{"formula": "pristine Rh(111)", "case": "surface Rh atom (bonded to 9 Rh, and to S of the adsorbate; 0.1 Å above the adsorbate-free surface's top heavy atom; one of 2 alike) beside intact adsorbed H2S, coverage 1.01 per nm²", "xc": "PBEsol ΔSCF on r²SCAN+rVV10 geometries", "remark": "at best metastable, as a reacted form is lower", "Rh 3d5/2 BE (vs. E_F, one-point calibration to experiment) [eV]": 307.04, "ΔBE(Rh 3d5/2) vs. the substrate peak [eV]": -0.18}